PBEsol predicts that the band of the bend of OH bonded to Hf and Si (the higher in wavenumber of 2 such; one mode per cell) at the reacting site after the step Ta-O-H* + HfCl4 → Ta-O-HfCl3* + HCl (earlier: TaCl5 binds at O-H and loses Cl as HCl, then H2O replaces the grafted group's Cl with OH, releasing HCl (four times)) on α-cristobalite SiO2(101) with 4.9 single silanols per nm² (1.6 nm² cell) (remark: not checked against measurements; the product may have lower forms) has an infrared intensity (per cell, field normal to the surface) of 120 km/mol.